Calculated properties

Within DFT (r2SCAN), rhombohedral Ta$_{2}$Nb$_{3}$Mo$_{2}$ [R$\bar{3}$m] is found to have a plasma energy of 6.5 eV, a root mean square Fermi speed of 0.54 ×10⁶ m/s, a states of both spins at Fermi level of 0.96 per eV per atom, an electron phonon coupling lambda of 0.66, a transport electron phonon coupling of 0.60 and a phonon energy below which half of the transport coupling lies of 19 meV.
Within DFT (r2SCAN), hexagonal Li$_{4}$Ba [P6$_{3}$/mmc] is found to have a plasma energy (a) of 2.4 eV and a plasma energy (c) of 3.2 eV.
Within PBEsol + spin-orbit coupling, tetragonal In$_{4}$Sb$_{3}$Se [I$\bar{4}$2m] is found to have a plasma energy (a) of 3.1 eV and a plasma energy (c) of 2.5 eV.
RhPtSb2 [P-3m1] was studied in PBEsol + spin-orbit coupling, where its plasma energy equals 5.9 eV, its root mean square Fermi speed equals 0.76 ×10⁶ m/s, its coupling weighted logarithmic mean phonon energy equals 9.5 meV, its coupling weighted root mean square phonon energy equals 12 meV, its lambda times mean square phonon energy equals 96 meV² and its phonon energy below which half of lambda lies equals 8.1 meV.
Within DFT (r2SCAN), orthorhombic LiN [Immm] is found to have a plasma energy of 3.8 eV, a root mean square Fermi speed of 0.53 ×10⁶ m/s, a coupling weighted logarithmic mean phonon energy of 37 meV, a coupling weighted root mean square phonon energy of 51 meV, a lambda times mean square phonon energy of 750 meV² and a phonon energy below which half of lambda lies of 35 meV.
Within DFT (r2SCAN), hexagonal HfCuSn [P6$_{3}$mc] is found to have a plasma energy of 3.2 eV, a root mean square Fermi speed of 0.49 ×10⁶ m/s, a states of both spins at Fermi level of 0.31 per eV per atom, an electron phonon coupling lambda of 0.28, a transport electron phonon coupling of 0.29 and a phonon energy below which half of the transport coupling lies of 12 meV.
tetragonal YIrAl$_{5}$ [P4/mmm] was studied in PBEsol + spin-orbit coupling, where its plasma energy equals 4.6 eV, its root mean square Fermi speed equals 0.75 ×10⁶ m/s, its coupling weighted logarithmic mean phonon energy equals 21 meV, its coupling weighted root mean square phonon energy equals 25 meV, its lambda times mean square phonon energy equals 160 meV² and its phonon energy below which half of lambda lies equals 21 meV.
Within DFT (r2SCAN), hexagonal Ti$_{2}$GeN [P6$_{3}$/mmc] is found to have a plasma energy of 5.2 eV, a root mean square Fermi speed of 0.52 ×10⁶ m/s, a coupling weighted logarithmic mean phonon energy of 28 meV, a coupling weighted root mean square phonon energy of 37 meV, a lambda times mean square phonon energy of 630 meV² and a phonon energy below which half of lambda lies of 29 meV.